Simulation summary

Crystal & Symmetry & Method & Result \\
\hline
CdPb4S3Se2 & I4/mmm, #139 & PBEsol & lowest zone-center optical phonon frequency (negative if imaginary) -71.34 1/cm; strong optical absorption onset E_onset at 10 μm⁻¹ 1.425 eV; reflectance (589 nm) 50.18 %; refractive index at 589 nm 5.236; extinction coefficient k at 589 nm 1.775; refractive index at 193 nm 1.104 \\
AgZn5 & Cmmm & HSE12s & lowest zone-center optical phonon frequency (negative if imaginary) 80.62 1/cm \\
BCu2InTe4 & I-4, #82 & SevenNet-0 (machine-learned potential) & lowest zone-center optical phonon frequency (negative if imaginary) 46.13 1/cm \\
Mg3Zn4Si2 & P-62m & PBEsol & lowest zone-center optical phonon frequency (negative if imaginary) 98.72 1/cm \\
Bi2FeO6Ru & C2/m, #12 & MACE-MPA-0 (machine-learned potential) & lowest zone-center optical phonon frequency (negative if imaginary) -189.3 1/cm \\
Ge2La2Lu2O & I4/mmm, #139 & r2SCAN & lowest zone-center optical phonon frequency (negative if imaginary) 69.50 1/cm \\
CdPb3Se2Te2 & R-3m, #166 & SevenNet-0 (machine-learned potential) & lowest zone-center optical phonon frequency (negative if imaginary) 33.54 1/cm \\
Hg3Zn4S3Te4 & R3m & Stillinger-Weber (force field) & lowest zone-center optical phonon frequency (negative if imaginary) 21.72 1/cm \\